First-principles data

[r2SCAN] Be2TeSe (space group Pna21): optical dielectric constant calculated with r2SCAN = 6.30
[r2SCAN] Hf2Dy2O7 (space group Fd-3m): optical dielectric constant calculated with r2SCAN = 4.23
[r2SCAN] CdRbAs (space group P6_3/mmc): optical dielectric constant calculated with r2SCAN = 13.90
[r2SCAN] CaSi2B2O8 (space group P-1): optical dielectric constant calculated with r2SCAN = 3.19
[r2SCAN] CuSr3SbTe2 (space group P6_3/mmc): optical dielectric constant calculated with r2SCAN = 7.77
[r2SCAN] SnCaSr (space group Pnma): optical dielectric constant calculated with r2SCAN = 13.05
[r2SCAN] RbKSi2 (space group I41/acd): optical dielectric constant calculated with r2SCAN = 5.95
[r2SCAN] MoMgN2 (space group P6_3/mmc): optical dielectric constant calculated with r2SCAN = 11.13
[r2SCAN] CdHg2MgTe4 (space group I-42m): optical dielectric constant calculated with r2SCAN = 8.90
[r2SCAN] InNbMoO7 (space group P21/m): optical dielectric constant calculated with r2SCAN = 5.17
[r2SCAN] AlBe2MgCuO5 (space group R3m): optical dielectric constant calculated with r2SCAN = 4.11
[r2SCAN] CaBaCs4H8 (space group Cmmm): optical dielectric constant calculated with r2SCAN = 2.98
[r2SCAN] CuY2LiSe4 (space group Pmc2_1): optical dielectric constant calculated with r2SCAN = 6.73
[r2SCAN] Cu2HgO4 (space group I41/a): optical dielectric constant calculated with r2SCAN = 11.13
[r2SCAN] stannite SnBeCu2S4: optical dielectric constant calculated with r2SCAN = 8.95
[r2SCAN] InAg3F6 (space group P2_1/c): optical dielectric constant calculated with r2SCAN = 3.03